[r2SCAN meta-GGA] In4Al3Sb4As3 (Imm2), on the lattice of Ga4Al3Sb4As3: mean NN distance = 2.550 Å, average In-site bond length (4 nearest neighbors) = 2.606 Å
[r2SCAN meta-GGA] Al₄NPSb₂ (R3m), using the Ga₄NPSb₂ cell parameters: mean NN distance = 2.303 Å, mean first-shell distance ⟨R⟩ for the Al site = 2.432 Å
[r2SCAN meta-GGA] CuScO₃ (Pbcm), using the YCuO₃ cell parameters: mean NN distance = 1.921 Å, average Sc-site bond length (8 nearest neighbors) = 2.355 Å
[GGA-PBEsol] Pd₄Pt₃Fe₄Mn (Pmmm), sheared by +3% between the [100] and [010] axes (remark: not the ground state): mean NN distance = 2.629 Å, shortest Pd–neighbor distance in the first coordination shell = 2.611 Å, d_max from Pd to its first coordination shell = 2.768 Å
[r2SCAN meta-GGA] Ag2MgSiS4 (Pmn21), on the lattice of Ag2CdSiS4: mean NN distance = 2.282 Å, average Mg-site bond length (4 nearest neighbors) = 2.491 Å
[r2SCAN meta-GGA] IrCa₂O₄ (I4/mmm), using the Sr₂IrO₄ cell parameters: mean NN distance = 2.117 Å, average Ca-site bond length (9 nearest neighbors) = 2.708 Å
[GGA-PBEsol] Cd₄Pt (Ccce), using the PtSn₄ cell parameters (remark: doubtful): mean NN distance = 2.714 Å, average Cd-site bond length (2 nearest neighbors) = 2.739 Å
[HSE06 hybrid DFT] Fe3As2O8 (P-1), +2% biaxial strain in the (001) plane, other dimensions held: mean NN distance = 1.757 Å, shortest As–neighbor distance in the first coordination shell = 1.670 Å, d_max from As to its first coordination shell = 1.710 Å
[r²SCAN+D3(BJ)] BaP₂O₄H₄ (Ccce), uniaxial ε_[001] = +1%, ε⊥ = 0: mean NN distance = 1.568 Å, shortest P–neighbor distance in the first coordination shell = 1.403 Å, d_max from P to its first coordination shell = 1.512 Å
[r2SCAN meta-GGA] TiMo2 (P63/mmc), on the lattice of TiCr2: mean NN distance = 2.509 Å, mean first-shell distance ⟨R⟩ for the Mo site = 2.594 Å
[HSE06+D3] C₈H₁₈N₂Se₄ (C2/m), using the C₈H₁₈N₂S₄ cell parameters: mean NN distance = 1.199 Å, mean first-shell distance ⟨R⟩ for the Se site = 1.818 Å
[r2SCAN meta-GGA] AlHf₄C₂Se (P6̄m2), under biaxial strain of +1.5% in the (0001) plane, other dimensions fixed: mean NN distance = 2.447 Å, shortest Se–neighbor distance in the first coordination shell = 2.763 Å, d_max from Se to its first coordination shell = 2.763 Å
[r2SCAN meta-GGA] thortveitite-type magnesium diarsenate (C2/m), uniaxial ε_[010] = +2%, ε⊥ = 0: mean NN distance = 1.760 Å, shortest O–neighbor distance in the first coordination shell = 1.685 Å, d_max from O to its first coordination shell = 1.717 Å
[GGA-PBEsol] GaInLa (P6₃/mmc), using the LaHgGa cell parameters: mean NN distance = 2.906 Å, average In-site bond length (3 nearest neighbors) = 2.699 Å
[r2SCAN meta-GGA] Ba2PbAsBi (Cmc21), on the lattice of Ba2HgAsBi: mean NN distance = 3.061 Å, average Pb-site bond length (2 nearest neighbors) = 2.861 Å
[r2SCAN meta-GGA] In₂NiIrMg₄ (P6̄m2), using the Mg₄IrPtIn₂ cell parameters: mean NN distance = 2.707 Å, average Ni-site bond length (11 nearest neighbors) = 2.890 Å
[HSE06 hybrid DFT] ZnNa₂Br₄ (Cmmm), under biaxial strain of +2% in the (001) plane, other dimensions fixed: mean NN distance = 2.751 Å, shortest Br–neighbor distance in the first coordination shell = 2.640 Å, d_max from Br to its first coordination shell = 3.014 Å
[r2SCAN meta-GGA] In₂Ir (Fm3̄m), using the IrPb₂ cell parameters: mean NN distance = 2.875 Å, average In-site bond length (4 nearest neighbors) = 2.875 Å
[rVV10] Pd₂TeSeO₆ (Cm), uniaxial ε_[010] = +2%, ε⊥ = 0: mean NN distance = 1.885 Å, shortest Se–neighbor distance in the first coordination shell = 1.740 Å, d_max from Se to its first coordination shell = 1.881 Å
[r2SCAN meta-GGA] Cu3Ag (Pm-3m), on the lattice of Pt3Ag: mean NN distance = 2.809 Å, average Cu-site bond length (12 nearest neighbors) = 2.809 Å
[HSE06 hybrid DFT] Ag3PO4 (P-43n), +1.6% uniaxial strain along [001], other dimensions held: mean NN distance = 1.867 Å, shortest O–neighbor distance in the first coordination shell = 1.547 Å, d_max from O to its first coordination shell = 1.547 Å
[r2SCAN meta-GGA] Al₃NiTi₂ (Cmmm), using the Ti₂PtAl₃ cell parameters: mean NN distance = 2.716 Å, average Ni-site bond length (12 nearest neighbors) = 2.756 Å
[r2SCAN meta-GGA] CrB-type NbB (Cmcm), +3% biaxial strain in the (010) plane, other dimensions held: mean NN distance = 2.198 Å, shortest Nb–neighbor distance in the first coordination shell = 2.462 Å, d_max from Nb to its first coordination shell = 2.588 Å
[r2SCAN meta-GGA] ZnNi₂Ti₃ (P4/mmm), sheared by +0.75% between the [001] and [110] axes: mean NN distance = 2.597 Å, shortest Ni–neighbor distance in the first coordination shell = 2.573 Å, d_max from Ni to its first coordination shell = 3.114 Å
[GGA-PBEsol] Al₃Cu₆NbTi₂ (P4/mmm), under biaxial strain of -1.5% in the (001) plane, other dimensions fixed: mean NN distance = 2.543 Å, shortest Ti–neighbor distance in the first coordination shell = 2.649 Å, d_max from Ti to its first coordination shell = 2.798 Å
[GGA-PBEsol] AlBaGeH (P3m1), uniaxial ε_[0001] = +1.5%, ε⊥ = 0: mean NN distance = 2.152 Å, shortest Ge–neighbor distance in the first coordination shell = 2.538 Å, d_max from Ge to its first coordination shell = 2.538 Å
[GGA-PBEsol] Au7In2Ga2 (C2/m), -1.5% biaxial strain in the (001) plane, other dimensions held: mean NN distance = 2.594 Å, shortest Ga–neighbor distance in the first coordination shell = 2.529 Å, d_max from Ga to its first coordination shell = 2.700 Å
[GGA-PBEsol] Ga₃Al₃Ag₂Fe (P6̄2m), using the FeZn₂Al₃Ga₃ cell parameters: mean NN distance = 2.524 Å, average Ag-site bond length (9 nearest neighbors) = 2.716 Å
[r2SCAN meta-GGA] CdMoHf₂ (P4/mmm), using the Hf₂MoIn cell parameters: mean NN distance = 2.911 Å, average Cd-site bond length (14 nearest neighbors) = 3.212 Å
[r2SCAN meta-GGA] Co₂Ti₃ZrSi₂ (Pm), using the ZrTi₃Co₂Ge₂ cell parameters: mean NN distance = 2.490 Å, average Si-site bond length (9 nearest neighbors) = 2.617 Å
[r2SCAN meta-GGA] Ta2WMo6 (C2/m), +2% uniaxial strain along [001], other dimensions held: mean NN distance = 2.744 Å, shortest Mo–neighbor distance in the first coordination shell = 2.741 Å, d_max from Mo to its first coordination shell = 2.809 Å
[r2SCAN meta-GGA] SnNi₅ (Cmmm), under biaxial strain of +3% in the (001) plane, other dimensions fixed: mean NN distance = 2.519 Å, shortest Ni–neighbor distance in the first coordination shell = 2.465 Å, d_max from Ni to its first coordination shell = 2.694 Å